## amorphous InGaZnO4 (cooled at 3 K/ps), Zn atom (bonded to 4 O; 2.89 Å from the defect) at an O vacancy holding one H (charge -1; as H on metal; the missing O was bonded to 3 In; nearest metals In at 1.9 Å, In at 1.9 Å, In at 2.0 Å, Zn at 2.9 Å and Ga at 3.5 Å)
HSE06 on r2SCAN geometries results
remark: such values missed their lab check; a learned potential made the glass; metals trap two of the electrons, and in HSE06 such forms are almost never as stable as charge +1; includes a lasting rearrangement of the glass
quadrupole coupling C_Q of ⁶⁷Zn: 19.4 MHz